First-principles data

Task: estimate the r2SCAN+rVV10 result for ferroelectric orthorhombic (Pca2_1) Hf$_{0.5}$Zr$_{0.5}$O$_2$(111) sandwiched between short-circuited Pt(111) electrodes (6 cation planes thick, ordered alloy, fcc Pt strained to fit the film, abrupt single-domain model, polarization counted from cubic fluorite, with 1 O removed for each outermost cation at its top interface, polarized away from the top interface, at the interface that the polarization points away from) (remark: not checked against measurements).
Answer: density of atomic contacts across the interface between film-side Hf and electrode-side Pt 15.5 per nm², shortest Hf(film)–Pt(electrode) distance 2.55 Å, average Hf(film)–Pt(electrode) contact distance 2.87 Å, density of atomic contacts across the interface between film-side Zr and electrode-side Pt 17.7 per nm², shortest Zr(film)–Pt(electrode) distance 2.63 Å and average Zr(film)–Pt(electrode) contact distance 3.07 Å